First-principles data

formula  symmetry  case  method  remark  result
intermetallic La<sub>3</sub>RhPt<sub>2</sub>In<sub>3</sub>  P31m, trigonal  Pb-for-In substitution, 1 in every 9 substituted  r2SCAN+SOC  -  mean density of states in a window of roughly ±0.4 eV centred on E<sub>F</sub> 0.637 states/eV per atom
beta′-Mg<sub>9</sub>Si<sub>5</sub>  -  Al-for-Mg substitution (11-fold site), 1 in every 18 substituted  DFT (PBEsol)  -  mean density of states in a window of roughly ±0.4 eV centred on E<sub>F</sub> 0.186 states/eV per atom
intermetallic ScZrRh<sub>2</sub>  P4/mmm, tetragonal  Ti-for-Sc substitution, 1 in every 8 substituted  r2SCAN+SOC  -  mean density of states in a window of roughly ±0.4 eV centred on E<sub>F</sub> 0.760 states/eV per atom
intermetallic CaScCu<sub>2</sub>Ga<sub>2</sub>  P-3m1, trigonal  neutral Ga-on-Sc antisite defect, 36 atoms per supercell  HSE06 hybrid DFT  -  mean density of states in a window of roughly ±0.4 eV centred on E<sub>F</sub> 0.320 states/eV per atom
TiSnS<sub>2</sub>Se<sub>2</sub>  Cm, monoclinic  -  r2SCAN meta-GGA  doubtful: the average over energy may be far from the value at the Fermi level itself, and can even change the other way  mean density of states in a window of roughly ±0.4 eV centred on E<sub>F</sub> 0.179 states/eV per atom
vanadium tungsten boride (VW<sub>2</sub>B<sub>2</sub>)  P4/mbm, tetragonal  neutral H interstitial, 30 atoms per supercell  SG4  -  mean density of states in a window of roughly ±0.4 eV centred on E<sub>F</sub> 0.464 states/eV per atom
intermetallic Ni<sub>3</sub>AuIn<sub>2</sub>  P-6m2, hexagonal  neutral Au-on-In antisite defect (9-fold site), 36 atoms per supercell  TM  -  mean density of states in a window of roughly ±0.4 eV centred on E<sub>F</sub> 0.883 states/eV per atom
intermetallic MoCoPt<sub>14</sub>  P4/mmm, tetragonal  neutral Co-on-Pt antisite defect (site 1 of 5), 32 atoms per supercell  r2SCAN meta-GGA  -  mean density of states in a window of roughly ±0.4 eV centred on E<sub>F</sub> 0.958 states/eV per atom; near-E<sub>F</sub> spin polarization -4.90 %; total magnetization of the cell 10.65 μB; largest local spin magnetic moment μ<sub>spin</sub> 2.375 μB